Task: estimate the r2SCAN result for AgMg$_{3}$ (space group P6$_{3}$/mmc).
Answer: mean atoms-in-molecules (AIM) charge on Mg 1.29 e and mean atoms-in-molecules (AIM) charge on Ag -3.86 e

Q: What does r²SCAN+rVV10 give for C$_{10}$H$_{16}$Cl$_{2}$N$_{4}$O$_{3}$ (space group P$\bar{1}$)?
A: The minimum carbon–chlorine bond distance d$_{min}$ is 1.74 Å.

Task: estimate the HSE06 result for Br$_{5}$CuKMn (space group C2/c).
Answer: computed band gap E$_{g}$ 0.8 eV

Task: estimate the r²SCAN+rVV10 result for Y6Ge2AsSe3 (space group C2/m).
Answer: Re(ε) at 633 nm 5.8 and imaginary part of the dielectric constant at a wavelength of 633 nm 9.1